First-principles data

ZrO2 (Pca2₁) doped with Si at 6.25% of the cation sublattice, in-plane lattice fixed to the polar phase's (001) plane at 0% biaxial strain, most stable orientation of this phase, one Zr30Si2O64 special quasirandom structure | DFT (PBEsol) (remark: not checked against measurements) | energy difference ΔE w.r.t. the monoclinic (m) film: 23.5 meV per formula unit